First-principles data

hybrid DFT (HSE06) predicts that the neutral Ag_Sn defect (site 2 of 2) in AgSn2Sb3 [Cc, #9] (36-atom cell, from the pure elements) (remark: doubtful: it includes the strain energy of another functional's geometry) has a defect formation energy of 1.10 eV. PET-OMat-S (machine-learned potential) gives AuCu5AgIn2 [Cm] an isotropic aggregate VS of 1.615 km/s and a θD from elastic constants of 218.3 K. hybrid DFT (HSE06) gives a (1 0 0)-oriented surface of YNbAsO [P4/nmm, #129] (9.8 Å film) a density of electronic states g(E) within roughly 0.2 eV on either side of the Fermi level of 0.316 states/eV per atom. PET-OMat-S (machine-learned potential) predicts that In2BiSb3 [P-6m2, #187] has a mean atomic volume of 29.6 Å³ per atom. DFT (PBEsol) gives the K_Na defect (site 3 of 3) in Na5NpO6 [C2/m, #12] (1 in 15) a ΔE_sub of 0.57 eV. DFT (PBEsol) predicts that a (11-20)-oriented surface of InGeGaTe3 [P3m1, #156] (8.4 Å film) has a work function Φ of 4.51 eV. DFT (PBEsol) predicts that CaLa2RhS2O4 [P-1, #2] has a density of electronic states g(E) within roughly 0.4 eV on either side of the Fermi level of 0.483 states/eV per atom, a spin polarization near EF of -21.46 %, a Γ-point frequency of the computational cell's topmost phonon branch of 512.7 cm⁻¹ and a largest on-site spin moment of 0.333 μ_B. DFT (r2SCAN) gives a (0 1 0)-oriented surface of MgBeSe2 [Cm, #8] (3.8 Å film) a theoretical bandgap of 3.96 eV. DFT (r2SCAN) predicts that MnGaSi [I4/mmm, #139] has a lattice parameter a of 2.941 Å, a lattice constant c of 18.32 Å, a theoretical density of 6.403 g/cm3, an average nearest-neighbour interatomic distance of 2.398 Å and a minimum interatomic distance of 2.335 Å. PET-OMAD-S (machine-learned potential) gives TiRuRhAl [F-43m] a mean atomic volume of 13.6 Å³ per atom. PET-MAD-S 1.6 (machine-learned potential) predicts that NaSnF2Cl [P21/m, #11] (remark: without LO-TO splitting) has a highest phonon wavenumber at q = 0 (without LO–TO splitting) of 437 cm⁻¹. PET-OMat-S (machine-learned potential) predicts that SrCd6Zn3Ag [P-6m2, #187] has a θD from elastic constants of 162.5 K. Stillinger-Weber (force field) predicts that a (0 1 0)-oriented surface of CdHg2Te3 [Cc, #9] (6.9 Å film) has an E_surf of 0.51 J m⁻². BEEF-vdW predicts that a (1 0 0)-oriented surface of Zn2SnGeAs4 [I-4, #82] (14.4 Å film) has an E_vac − E_CBM of 4.73 eV. DFT (PBEsol) gives the Sr_La defect in orthorhombic La2CuO4 (1 in 8) a density of electronic states g(E) within roughly 0.4 eV on either side of the Fermi level of 0.187 states/eV per atom. DFT (PBEsol) predicts that a (0 0 1)-oriented surface of ordered NiGe0.5Si0.5 [P21/m, #11] (11.3 Å film) has an E_surf of 1.65 J m⁻².